compound & symmetry & case & theory & substitution energy [eV] \\
\hline
Mg-Hf-Au compound Mg$_3$HfAu$_4$ & P4/mmm & Ag atom occupying a Mg lattice site (site 1 of 2), site fraction 1/12 & DFT (r2SCAN) & 1.08 \\